DFT results

According to r2SCAN+D3(BJ), Cd2In2O5 [R3m] has a direction-averaged hole mass mh (harmonic mean) of 1.970 m0.
According to DFT (PBEsol), Li2TlI2Cl [I-42m] (remark: doubtful) has a direction-averaged hole mass mh (harmonic mean) of 1.244 m0.
At the r2SCAN+D4 level, a 2D sheet of Mg2Al2Se3Te2 [P-3m1] (thickness 1 layer) shows a direction-averaged hole mass mh (harmonic mean) of 0.562 m0.
At the TASK level, PtN2 [Pa-3] shows a direction-averaged hole mass mh (harmonic mean) of 0.246 m0.